DFT results

PET-OMAD-S (machine-learned potential) gives Mg7ZnGe4 [P-43m] (remark: doubtful: the cell and its end members may not have kept one structure) a ΔH_mix relative to Mg2Ge (Fm-3m) and Zn2Ge (Fm-3m) of 6.840 meV/atom.